Calculated properties

According to LAK ΔSCF on r2SCAN geometries, an O atom (bonded to 1 W at 1.94 Å and 2 Zr at 2.13 to 2.18 Å; 3.2 Å from the defect's centre; 2.0 Å into the orthorhombic Hf0.5Zr0.5O2 from the electrode's outer plane that the polarization points towards) at interstitial N (in the electrode's outer plane that the polarization points towards) in a stack of W(001)/Hf₀.₅Zr₀.₅O₂ (orthorhombic)/W(001) + 6.0 O/nm² (remark: atoms' shifts narrowly missed their lab check; one small model of the interface; the stack has a lower, rebuilt form; atoms move off their sites; the shift's zero is unsure by a few tenths of an eV) has a core-level O 1s binding-energy shift (relative to the mean line 3 to 5.5 Å from the metal in the orthorhombic Hf0.5Zr0.5O2 without the defect) of 0.15 eV.
According to ωB97X-D3(BJ), the gas-phase protolysis BF2CH3 + HF → BF3 + CH4 has an activation entropy at 298 K and 1 bar (from separated reactants, singlet path) of -157.1 J/(mol K) and a zero-point contribution to the activation enthalpy (from separated reactants, singlet path) of -0.8 kJ/mol.
At the HSE06 on r2SCAN+rVV10 geometries level, monoclinic HfO₂, space group P21/c, with Mg on 6.25% and Nb on 12.5% of cation sites (fully relaxed Hf₂₆Nb₄Mg₂O₆₄ supercell, one special quasi-random structure) (remark: not checked against measurements) shows a calculated band gap (counting any defect levels) of 4.54 eV.
According to RPBE on r2SCAN geometries, C-site Ga in Ta₂C (P3̄m1, trigonal) (chemical-potential range limited by precipitation of the pure elements or by vacancies forming spontaneously, without other compounds as competing phases) (remark: not checked against measurements) has a solution energy (Ta-rich, Ga from bulk Ga) of 3.68 eV and a solution energy (C-rich, Ga from bulk Ga) of 5.66 eV.
According to optB88-vdW//rev-vdW-DF2, CHCHCHCHCO adsorbed on the Pt(111) surface (remark: the same calculation in rev-vdW-DF2 missed its lab check) has a formation energy (against CH4(g), H2O(g) and H2(g)) of 5.09 eV.
According to DFT (r2SCAN), a Ga atom (neighbours O at 1.84, 1.85 and 1.89 Å; H at 1.53 Å; nearest metal In at 3.00 Å; 1.53 Å from the defect) at interstitial H (charge -1; as H on metal; nearest metals Ga at 1.5 Å, In at 2.3 Å, Ga at 3.4 Å, Ga at 3.7 Å and Zn at 3.8 Å) in amorphous In-Ga-Zn oxide (In:Ga:Zn = 3:2:1) (remark: such values missed their lab check; a learned potential made the glass; usually not the lowest form at this charge; includes a lasting rearrangement of the glass) has a quadrupole coupling C_Q of ⁷¹Ga of -29.9 MHz and a field-gradient asymmetry η of 0.13.
At the r2SCAN on HSE06 geometries level, the Ti-Al pair (Ti(Hf)–Al(Zr)) in ZrHfO₄ (Pc, monoclinic) (polar orthorhombic phase, Hf and Zr in alternate (001) planes, charge -2, spin 1/2, about C1 symmetry, nucleus: Ti with 6 O at 2.02 to 2.20 Å, part of the defect and with the most spin) (remark: transition-metal guests' couplings missed their lab check; much of the isotropic part may be the PAW potential's error; the orbital term is left out, and may be large; in a test radical the isotropic part was over 25% off the all-electron value) shows an isotropic ⁴⁷Ti hyperfine coupling a of 21.9 MHz.
At the PBEsol on r2SCAN+rVV10 geometries level, an unsupported 6-cation-layer Hf₀.₅Zr₀.₅O₂ (1̄11) slab cleaved from the monoclinic P21/c phase (Hf and Zr in alternate planes, with 2 H2O taken up on each face, doped with 1 Ti for Hf per 44 Å² cell, dopants in the outermost cation layer at the face with the higher vacuum level before doping) (remark: not checked against measurements) shows a solution energy (taking up rutile TiO2 and giving off monoclinic HfO2) of 0.148 eV per Ti.
At the LAK on r2SCAN geometries level, an O atom (bonded to 1 In and 3 Zn; 3.31 Å from the defect) at an O vacancy (charge +2; the missing O was bonded to 2 In and 2 Zn; nearest metals Zn at 2.1 Å, Zn at 2.3 Å, In at 2.4 Å, In at 2.4 Å and Zn at 2.8 Å) in amorphous In-Zn oxide (In:Zn = 1:2) (remark: such values missed their lab check; a learned potential made the glass; includes a lasting rearrangement of the glass) shows a quadrupole coupling C_Q of ¹⁷O of 3.45 MHz.
According to RPBE//rev-vdW-DF2, the reaction Ru(acac)2(CO)2* → Ru(acac)2(CO)* + CO* on Ru(10-15) precovered with 5.9 NH per nm² (1.69 nm² cell, acac: acetylacetonate) (remark: the layer rearranges into a higher form than its reference, and a lower one may exist; the search may have missed a lower arrangement of the layer; the barrier may be far too high, as the top wasn't joined to the reactant; no saddle, as the path falls straight to the products) has an energy of the proposed path's top relative to the gas-phase reactant of 1.35 eV.
According to DFT (r2SCAN), a substitutional Sb atom in Ir (Fm3̄m, cubic) has a Bader charge of Sb of 1.04 e, a magnetic moment of Sb of 0 μB and a shortest Sb-Ir distance of 2.76 Å.
At the r2SCAN ΔSCF on r2SCAN+rVV10 geometries level, a C atom (in C4F4; bonded to F and 2 C) of reacted hexafluorobutadiene (split into C4F4 (on Hf and O) and 2 × F (on Hf)) on bare (001) surface of monoclinic HfO₂ (adsorbate coverage of 0.95 per nm²) (remark: its lab check passed, but had no case like this; the surface is metastable, as it has a lower form; other products may be lower; less sure, as electrons probably drifted into a level that the hole pulls down) shows a core-level C 1s binding energy (from the vacuum level of the adsorbate-free surface, calibrated to one measured line) of 293.13 eV.
At the DFT (r2SCAN) level, Al on Zr's site next to Ta on Zr's site in monoclinic ZrO2 (P21/c) (charge 0) (remark: such values missed their lab check) shows an initial-state O 1s binding-energy shift from the perfect crystal (one atom 1.0 Å from the defect's centre) of 0.08 eV, an initial-state O 1s binding-energy shift from the perfect crystal (one atom 1.7 Å from the defect's centre) of -0.22 eV, an initial-state O 1s binding-energy shift from the perfect crystal (one atom 2.4 Å from the defect's centre) of -0.29 eV, an initial-state O 1s binding-energy shift from the perfect crystal (one atom 2.5 Å from the defect's centre) of 0.46 eV, an initial-state O 1s binding-energy shift from the perfect crystal (one atom 2.7 Å from the defect's centre) of -0.33 eV and an initial-state O 1s binding-energy shift from the perfect crystal (one atom 2.9 Å from the defect's centre) of -0.04 eV.
At the ωB97M-V//ωB97X-D3(BJ) level, gaseous BMe(dmae) (name: (2-dimethylaminoethoxo)(methyl)boron) (remark: not checked against measurements) shows an adiabatic ionization energy of 3.59 eV.
According to optB86b-vdW on r2SCAN geometries, Ir diffusing by the vacancy mechanism in Al₃Ru₂ (I4/mmm, tetragonal) (substitutional on the Al site, paired with V_Al) (remark: not checked against measurements; an upper bound; activation energies built on it missed their lab check) has a migration barrier (within the (001) plane) of 1.30 eV, a upper bound on the migration barrier (in all three dimensions) of 2.82 eV and a top of the highest hop in which the guest moves (above the lowest guest-vacancy pair) of 0.62 eV.
According to HISS + transition-state theory with r2SCAN prefactors, H_i in low-density a-InGaZnO₄ (ρ = 5.24 g/cm³) (structure 8, 168 atoms per cell) (remark: a learned potential made the glass; the activation energy is too high, to judge by measurements) has a log10 of the defect's diffusivity in cm²/s (charge +1, at 100 °C) of -22.4, a log10 of the defect's diffusivity in cm²/s (charge +1, at 200 °C) of -17.9, a log10 of the defect's diffusivity in cm²/s (charge +1, at 300 °C) of -15.0 and a log10 of the defect's diffusivity in cm²/s (charge +1, at 400 °C) of -13.0.